Computed values

Formula; Symmetry; System; Method; Bond length S-O (at the defect) [Å]; Net spin moment [μB]
bixbyite In2O3; Ia-3; S on O's site, charge +2, C1 symmetry; r2SCAN; 1.681; 0